compound, space group, system, expt., theory, remark, γ_surf [J m-2]
Zr2Co2SnTe, P-4m2, "(100) surface, no spin", -, r2SCAN+rVV10, may be polar, 2.0
CaNd3Te4 (100) surface, Pm-3m, -, -, DFT (r2SCAN), -, 0.4
Li2La2PdPt3O8 (001) surface, Pmm2, -, -, DFT (r2SCAN), -, 1.0
wurtzite ZnSe (11-20) surface, -, -, "ZnSe (F-43m): surface energy = 0.6 J/m² ((110) face, fracture energy, fracture experiments)", DFT (r2SCAN), -, 0.4